Simulation summary

formula & space group & case & functional & remark & result \\
\hline
CoFe3Mn & Imm2 & - & DFT (r2SCAN) & - & magnetic moment per atom 2.5 μ_B/atom \\
Pd5Hf3 & P4/mmm & - & DFT-PBEsol & without LO-TO splitting & highest phonon wavenumber at q = 0 (without LO–TO splitting) 186 cm-1 \\
(11-20)-oriented InKSbH surface & R3m & 6.8 Å film & MS-PBEl & - & CBM depth below vacuum 3.1 eV \\
(111)-oriented Mg2Ca6N surface & Fm-3m & 11.8 Å film & DFT (r2SCAN) & - & surface formation energy 0.6 J m-2 \\